{"formula": "amorphous Ga-Zn oxide (Ga:Zn = 2:1)", "case": "H atom (neighbours Ga at 1.56 Å (which has 3 O); nearest O at 2.75 and 2.75 Å) at an O vacancy holding two H (charge 0; as two H on metals; the missing O was bonded to 2 Ga and 1 Zn; nearest metals Ga at 2.0 Å, Zn at 2.0 Å, Ga at 2.3 Å, Ga at 3.2 Å and Ga at 3.2 Å)", "xc": "r2SCAN", "remark": "such values missed their lab check, which had only other elements; a learned potential made the glass", "C_Q(²H) [MHz]": 0.076, "EFG tensor asymmetry": 0.03}
{"formula": "a-In–Ga–Zn–O with cation ratio In:Ga:Zn = 3:2:1", "case": "H atom (neighbours Ga at 1.61 Å (which has 3 O), In at 2.07 Å (4 O); nearest O at 2.50 and 2.54 Å) at an O vacancy holding two H (charge 0; as two H on metals; the missing O was bonded to 1 In, 1 Ga and 1 Zn; nearest metals Ga at 1.8 Å, Zn at 1.9 Å, In at 2.2 Å, Ga at 3.2 Å and Ga at 3.5 Å)", "xc": "r2SCAN", "remark": "such values missed their lab check, which had only other elements; a learned potential made the glass", "C_Q(²H) [MHz]": 0.069, "EFG tensor asymmetry": 0.24}
{"formula": "amorphous Ga-Zn-O with Ga:Zn = 1:2", "case": "H atom (neighbours Ga at 1.73 Å (which has 4 O), Zn at 1.82 Å (3 O); nearest O at 2.55 and 2.92 Å) at an O vacancy holding one H (charge +1; as H on metal; the missing O was bonded to 2 Ga and 1 Zn; nearest metals Zn at 1.9 Å, Ga at 2.0 Å, Ga at 2.4 Å, Zn at 3.2 Å and Ga at 3.3 Å)", "xc": "HSE06 on r2SCAN geometries", "remark": "such values missed their lab check, which had only other elements; a learned potential made the glass; the sign means little, as η is near 1", "C_Q(²H) [MHz]": 0.038, "EFG tensor asymmetry": 0.99}
{"formula": "amorphous Ga-Zn oxide (Ga:Zn = 1:1)", "case": "H atom (neighbours Zn at 1.54 Å (which has 2 O), Zn at 1.79 Å (4 O); nearest O at 2.26 and 2.61 Å) at an O vacancy holding one H (charge +1; as H on metal; the missing O was bonded to 1 Ga and 3 Zn; nearest metals Zn at 2.0 Å, Zn at 2.0 Å, Ga at 2.1 Å, Zn at 2.1 Å and Ga at 3.2 Å)", "xc": "r2SCAN", "remark": "such values missed their lab check, which had only other elements; a learned potential made the glass", "C_Q(²H) [MHz]": 0.098, "EFG tensor asymmetry": 0.04}
{"formula": "amorphous In-Ga-O with In:Ga = 1:5", "case": "H atom (neighbours Ga at 1.54 Å (which has 3 O), Ga at 1.93 Å (4 O); nearest O at 2.29 and 2.46 Å) at an O vacancy holding one H (charge -1; as H on metal; the missing O was bonded to 3 Ga; nearest metals Ga at 1.7 Å, Ga at 1.8 Å, Ga at 2.2 Å, In at 3.2 Å and Ga at 3.4 Å)", "xc": "HSE06 on r2SCAN geometries", "remark": "such values missed their lab check, which had only other elements; a learned potential made the glass; metals trap two of the electrons, and in HSE06 such forms are almost never as stable as charge +1", "C_Q(²H) [MHz]": 0.103, "EFG tensor asymmetry": 0.17}
{"formula": "a-In–Ga–Zn–O with cation ratio In:Ga:Zn = 3:1:1", "case": "H atom (neighbours Zn at 1.80 Å (which has 5 O), In at 1.93 Å (4 O); nearest O at 2.59 and 2.71 Å) at an O vacancy holding one H (charge -1; as H on metal; the missing O was bonded to 2 In, 1 Ga and 1 Zn; nearest metals Zn at 2.0 Å, Ga at 2.1 Å, In at 2.3 Å, In at 2.5 Å and In at 3.2 Å)", "xc": "LAK on r2SCAN geometries", "remark": "such values missed their lab check, which had only other elements; a learned potential made the glass; it may ionize in a larger cell; metals trap two of the electrons, and in HSE06 such forms are almost never as stable as charge +1", "C_Q(²H) [MHz]": 0.058, "EFG tensor asymmetry": 0.14}
{"formula": "amorphous Ga-Zn oxide (Ga:Zn = 1:5)", "case": "H atom (neighbours Zn at 1.63 Å (which has 3 O), Zn at 1.85 Å (3 O); nearest O at 2.93 and 3.01 Å) at an O vacancy holding one H (charge +1; as H on metal; the missing O was bonded to 4 Zn; nearest metals Zn at 1.8 Å, Zn at 1.9 Å, Zn at 2.6 Å, Zn at 2.7 Å and Zn at 3.1 Å)", "xc": "HSE06 on r2SCAN geometries", "remark": "such values missed their lab check, which had only other elements; a learned potential made the glass", "C_Q(²H) [MHz]": 0.060, "EFG tensor asymmetry": 0.31}
{"formula": "a-In–Ga–Zn–O with cation ratio In:Ga:Zn = 2:2:1", "case": "H atom (of a hydroxyl; nearest O at 0.989 and 1.80 Å; its O has In at 2.32 Å (which has 6 O), In at 2.34 Å (5 O), In at 2.35 Å (6 O)) at interstitial H (charge +1; as a hydroxyl; nearest metals In at 2.7 Å, Zn at 2.9 Å, In at 3.0 Å, Zn at 3.0 Å and In at 3.0 Å)", "xc": "HSE06 on r2SCAN geometries", "remark": "such values missed their lab check, which had only other elements; a learned potential made the glass; includes a lasting rearrangement of the glass", "C_Q(²H) [MHz]": 0.223, "EFG tensor asymmetry": 0.02}
{"formula": "amorphous In-Zn oxide (In:Zn = 1:5)", "case": "H atom (neighbours Zn at 1.74 Å (which has 3 O), In at 2.00 Å (5 O); nearest O at 2.67 and 2.87 Å) at an O vacancy holding one H (charge +1; as H on metal; the missing O was bonded to 2 In and 1 Zn; nearest metals Zn at 2.0 Å, In at 2.1 Å, In at 2.5 Å, Zn at 2.8 Å and Zn at 3.2 Å)", "xc": "r2SCAN", "remark": "such values missed their lab check, which had only other elements; a learned potential made the glass", "C_Q(²H) [MHz]": 0.055, "EFG tensor asymmetry": 0.17}
{"formula": "amorphous In-Ga oxide (In:Ga = 2:1)", "case": "H atom (of a hydroxyl; nearest O at 0.971 and 2.02 Å; its O has In at 2.16 Å (which has 5 O), In at 2.21 Å (6 O)) at interstitial H (charge -1; as a hydroxyl; nearest metals In at 2.8 Å, In at 2.9 Å, Ga at 2.9 Å, In at 3.0 Å and In at 3.1 Å)", "xc": "r2SCAN", "remark": "such values missed their lab check, which had only other elements; a learned potential made the glass; metals trap two of the electrons, and in HSE06 such forms are almost never as stable as charge +1; includes a lasting rearrangement of the glass", "C_Q(²H) [MHz]": 0.276, "EFG tensor asymmetry": 0.04}
{"formula": "a-In–Ga–Zn–O with cation ratio In:Ga:Zn = 10:1:1", "case": "H atom (neighbours In at 1.87 Å (which has 5 O), In at 2.20 Å (5 O); nearest O at 2.52 and 2.65 Å) at interstitial H (charge -1; as H on metal; nearest metals In at 1.9 Å, In at 2.2 Å, Ga at 2.9 Å, Zn at 2.9 Å and In at 3.1 Å)", "xc": "r2SCAN", "remark": "such values missed their lab check, which had only other elements; a learned potential made the glass; usually not the lowest form at this charge", "C_Q(²H) [MHz]": 0.030, "EFG tensor asymmetry": 0.78}
{"formula": "melt-quenched amorphous InGaZnO4 (quench rate 270 K/ps)", "case": "H atom (neighbours Ga at 1.68 Å (which has 4 O), Zn at 1.79 Å (4 O); nearest O at 2.38 and 2.46 Å) at an O vacancy with one H 2.3 Å away (charge -1; as H on metal; the missing O was bonded to 2 In and 2 Zn; the metals nearest to the vacant site are Zn at 1.6 Å, In at 1.8 Å, Zn at 1.9 Å, In at 2.3 Å and Ga at 3.4 Å)", "xc": "r2SCAN", "remark": "such values missed their lab check, which had only other elements; a learned potential made the glass; it may ionize in a larger cell; metals trap two of the electrons, and in HSE06 such forms are almost never as stable as charge +1", "C_Q(²H) [MHz]": 0.068, "EFG tensor asymmetry": 0.09}
{"formula": "a-In–Ga–Zn–O with cation ratio In:Ga:Zn = 1:3:2", "case": "H atom (neighbours Zn at 1.72 Å (which has 3 O), Zn at 1.75 Å (3 O); nearest O at 2.71 and 2.80 Å) at an O vacancy holding two H (charge 0; as two H on metals; the missing O was bonded to 1 Ga and 3 Zn; nearest metals Zn at 1.7 Å, Zn at 2.0 Å, Ga at 2.3 Å, Zn at 2.9 Å and Ga at 3.2 Å)", "xc": "r2SCAN", "remark": "such values missed their lab check, which had only other elements; a learned potential made the glass", "C_Q(²H) [MHz]": -0.038, "EFG tensor asymmetry": 0.88}
{"formula": "a-In–Ga–Zn–O with cation ratio In:Ga:Zn = 1:3:6", "case": "H atom (neighbours Zn at 1.66 Å (which has 3 O), Zn at 1.67 Å (3 O); nearest O at 2.82 and 2.94 Å) at an O vacancy holding two H (charge 0; as two H on metals; the missing O was bonded to 4 Zn; nearest metals Zn at 1.8 Å, Zn at 2.1 Å, Zn at 2.4 Å, Zn at 2.8 Å and Ga at 3.4 Å)", "xc": "LAK on r2SCAN geometries", "remark": "such values missed their lab check, which had only other elements; a learned potential made the glass", "C_Q(²H) [MHz]": 0.065, "EFG tensor asymmetry": 0.44}
{"formula": "a-In–Ga–Zn–O with cation ratio In:Ga:Zn = 1:2:1", "case": "H atom (of a hydroxyl; nearest O at 0.969 and 2.73 Å; its O has Ga at 1.88 Å (which has 4 O), Zn at 2.07 Å (4 O)) at interstitial H (charge -1; as a hydroxyl; nearest metals Ga at 2.4 Å, Zn at 2.6 Å, In at 3.0 Å, Ga at 3.1 Å and Ga at 3.5 Å)", "xc": "LAK on r2SCAN geometries", "remark": "such values missed their lab check, which had only other elements; a learned potential made the glass; it may ionize in a larger cell; metals trap two of the electrons, and in HSE06 such forms are almost never as stable as charge +1", "C_Q(²H) [MHz]": 0.296, "EFG tensor asymmetry": 0.07}
{"formula": "amorphous In-Ga-Zn oxide (In:Ga:Zn = 2:1:2)", "case": "H atom (neighbours Zn at 1.54 Å (which has 3 O); nearest O at 2.96 and 2.96 Å) at an O vacancy with one H 2.2 Å away (charge -1; as H on metal; the missing O was bonded to 1 In and 3 Zn; the metals nearest to the vacant site are Zn at 1.5 Å, In at 1.9 Å, Zn at 2.4 Å, Zn at 2.5 Å and Zn at 3.7 Å)", "xc": "HSE06 on r2SCAN geometries", "remark": "such values missed their lab check, which had only other elements; a learned potential made the glass; metals trap two of the electrons, and in HSE06 such forms are almost never as stable as charge +1", "C_Q(²H) [MHz]": 0.071, "EFG tensor asymmetry": 0.01}
{"formula": "amorphous In-Zn-O with In:Zn = 1:2", "case": "H atom (neighbours Zn at 1.72 Å (which has 4 O), Zn at 1.87 Å (3 O); nearest O at 2.65 and 2.66 Å) at an O vacancy with one H 2.9 Å away (charge -1; as H on metal; the missing O was bonded to 4 Zn; the metals nearest to the vacant site are Zn at 1.5 Å, Zn at 1.6 Å, Zn at 1.8 Å, Zn at 2.3 Å and Zn at 3.2 Å)", "xc": "LAK on r2SCAN geometries", "remark": "such values missed their lab check, which had only other elements; a learned potential made the glass; it may ionize in a larger cell; metals trap two of the electrons, and in HSE06 such forms are almost never as stable as charge +1", "C_Q(²H) [MHz]": 0.044, "EFG tensor asymmetry": 0.34}
{"formula": "amorphous Ga-Zn-O with Ga:Zn = 5:1", "case": "H atom (of a hydroxyl; nearest O at 0.977 and 1.92 Å; its O has Ga at 1.84 Å (which has 4 O), Ga at 1.95 Å (5 O)) at interstitial H (charge +1; as a hydroxyl; nearest metals Ga at 2.4 Å, Ga at 2.4 Å, Ga at 2.8 Å, Zn at 2.9 Å and Ga at 3.0 Å)", "xc": "r2SCAN", "remark": "such values missed their lab check, which had only other elements; a learned potential made the glass", "C_Q(²H) [MHz]": 0.258, "EFG tensor asymmetry": 0.09}
{"formula": "a-In–Ga–Zn–O with cation ratio In:Ga:Zn = 2:1:3", "case": "H atom (neighbours Zn at 1.68 Å (which has 3 O), Zn at 1.86 Å (4 O); nearest O at 2.66 and 2.69 Å) at interstitial H (charge -1; as H on metal; nearest metals Zn at 1.7 Å, Zn at 1.9 Å, Zn at 2.5 Å, Zn at 2.8 Å and Zn at 3.1 Å)", "xc": "LAK on r2SCAN geometries", "remark": "such values missed their lab check, which had only other elements; a learned potential made the glass; usually not the lowest form at this charge; includes a lasting rearrangement of the glass", "C_Q(²H) [MHz]": 0.060, "EFG tensor asymmetry": 0.10}
{"formula": "a-In–Ga–Zn–O with cation ratio In:Ga:Zn = 1:1:4", "case": "H atom (neighbours Zn at 1.65 Å (which has 3 O), Zn at 1.66 Å (3 O); nearest O at 2.94 and 2.99 Å) at an O vacancy holding one H (charge +1; as H on metal; the missing O was bonded to 1 In and 2 Zn; nearest metals Zn at 1.7 Å, Zn at 1.7 Å, Zn at 2.8 Å, In at 3.0 Å and In at 3.3 Å)", "xc": "HSE06 on r2SCAN geometries", "remark": "such values missed their lab check, which had only other elements; a learned potential made the glass; includes a lasting rearrangement of the glass", "C_Q(²H) [MHz]": -0.048, "EFG tensor asymmetry": 0.89}
{"formula": "amorphous In-Ga-O with In:Ga = 1:1", "case": "H atom (neighbours Ga at 1.64 Å (which has 3 O), In at 1.91 Å (4 O); nearest O at 2.29 and 2.40 Å) at an O vacancy holding one H (charge -1; as H on metal; the missing O was bonded to 1 In and 3 Ga; nearest metals In at 1.5 Å, Ga at 1.7 Å, Ga at 2.1 Å, Ga at 2.7 Å and Ga at 3.0 Å)", "xc": "HSE06 on r2SCAN geometries", "remark": "such values missed their lab check, which had only other elements; a learned potential made the glass; metals trap two of the electrons, and in HSE06 such forms are almost never as stable as charge +1; includes a lasting rearrangement of the glass", "C_Q(²H) [MHz]": 0.075, "EFG tensor asymmetry": 0.40}
{"formula": "a-In–Ga–Zn–O with cation ratio In:Ga:Zn = 2:3:1", "case": "H atom (neighbours In at 1.92 Å (which has 5 O), In at 1.92 Å (5 O); nearest O at 2.51 and 2.60 Å) at interstitial H (charge -1; as H on metal; nearest metals In at 1.9 Å, In at 1.9 Å, In at 2.8 Å, Ga at 3.0 Å and Ga at 3.1 Å)", "xc": "LAK on r2SCAN geometries", "remark": "such values missed their lab check, which had only other elements; a learned potential made the glass; usually not the lowest form at this charge; includes a lasting rearrangement of the glass", "C_Q(²H) [MHz]": 0.064, "EFG tensor asymmetry": 0.13}
{"formula": "amorphous In-Ga-Zn oxide (In:Ga:Zn = 2:1:1)", "case": "H atom (neighbours In at 1.81 Å (which has 4 O), In at 1.94 Å (5 O); nearest O at 2.61 and 2.69 Å) at an O vacancy holding one H (charge +1; as H on metal; the missing O was bonded to 3 In; nearest metals In at 1.9 Å, In at 2.1 Å, In at 2.3 Å, In at 3.1 Å and Ga at 3.3 Å)", "xc": "LAK on r2SCAN geometries", "remark": "such values missed their lab check, which had only other elements; a learned potential made the glass", "C_Q(²H) [MHz]": 0.061, "EFG tensor asymmetry": 0.29}
{"formula": "a-In–Ga–Zn–O with cation ratio In:Ga:Zn = 3:1:2", "case": "H atom (of a hydroxyl; nearest O at 1.015 and 1.53 Å; its O has Ga at 1.86 Å (which has 5 O), In at 2.11 Å (6 O)) at interstitial H (charge +1; as a hydroxyl; nearest metals Ga at 2.3 Å, In at 2.7 Å, In at 2.7 Å, In at 2.9 Å and In at 2.9 Å)", "xc": "HSE06 on r2SCAN geometries", "remark": "such values missed their lab check, which had only other elements; a learned potential made the glass; includes a lasting rearrangement of the glass", "C_Q(²H) [MHz]": 0.158, "EFG tensor asymmetry": 0.14}